Computed values

ScRh2Ni [P4/mmm], Cu substituting for Ni, 1 in 8; PBEsol; density of states within about 0.4 eV of the Fermi energy 1.064 states/eV per atom
RbSnCl3 [Amm2], (010) surface, 15.2 Å film; HISS (remark: doubtful: the cells may differ in a second way, such as a distortion that only some of them made, so their differences needn't come from the stated change); calculated minimum direct energy gap 3.216 eV
Sr2LaInTe4 [P2/m, #10], neutral Te-site vacancy (V_Te) (next to 1 In, 2 La and 3 Sr), 32-atom cell; PBEsol (remark: doubtful: the moment doesn't fit the electron count, so bands are partly filled on this k-mesh); M_tot per cell 0.806 μB; maximum site-projected spin moment 0.101 μB
MgZn3Sn2O8 [C2/m, #12], neutral O-site vacancy (V_O) (next to 1 Mg, 2 Sn and 1 Zn), 28-atom cell, from the pure elements; r²SCAN; energy of formation 4.83 eV